At the r2SCAN level, cubic tripotassium hexafluorocuprate in Ia-3, cubic (remark: the magnetic order is undecided) shows a site magnetic moment (max.) of 1.22 μB, a saturation magnetisation μ_0M_s of 0.13 T and an energy by which FM order is favored over the best competing order of 0.0 meV per magnetic atom.

According to r2SCAN, tetragonal TaScGe in P4/nmm, tetragonal has a site magnetic moment (max.) of 0.25 μB, a saturation magnetisation μ_0M_s of 0.12 T, a magnitude of the spin polarisation of the Fermi-level density of states of 24 % and an energy by which FM order is favored over the best competing order of 7 meV per magnetic atom.

According to r2SCAN, orthorhombic Re3HfNi2O12 in Cmmm, orthorhombic has a site magnetic moment (max.) of 1.55 μB, a saturation magnetisation μ_0M_s of 0.06 T, a magnitude of the spin polarisation of the Fermi-level density of states of 100 % and an energy by which FM order is favored over the best competing order of -102 meV per magnetic atom.

At the r2SCAN level, Mg2Ru4Al3 in I4/mmm shows a site magnetic moment (max.) of 0.42 μB, a saturation magnetisation μ_0M_s of 0.00 T, a magnitude of the spin polarisation of the Fermi-level density of states of 0.00 % and an energy by which FM order is favored over the best competing order of -6 meV per magnetic atom.

At the r2SCAN level, MnTi2N3 in Cm (remark: the magnetic order is undecided) shows a site magnetic moment (max.) of 3.37 μB, a saturation magnetisation μ_0M_s of 0.00 T and a magnitude of the spin polarisation of the Fermi-level density of states of 0.00 %.

At the r2SCAN level, triclinic Zr24AsO47 in P1, triclinic shows a site magnetic moment (max.) of 0.30 μB, a saturation magnetisation μ_0M_s of 0.00 T and an energy by which FM order is favored over the best competing order of -21 meV per magnetic atom.

According to r2SCAN, Ti3Zn2O in P4132 (remark: the magnetic order is undecided) has a site magnetic moment (max.) of 0.32 μB, a saturation magnetisation μ_0M_s of 0.23 T, a magnitude of the spin polarisation of the Fermi-level density of states of 35 % and an energy by which FM order is favored over the best competing order of 1 meV per magnetic atom.

According to r2SCAN+rVV10, triclinic Be2Hg16GdLiSe20 in P1, triclinic (remark: the magnetic order is undecided) has a site magnetic moment (max.) of 7.00 μB, a saturation magnetisation μ_0M_s of 0.07 T and an energy by which FM order is favored over the best competing order of -3 meV per magnetic atom.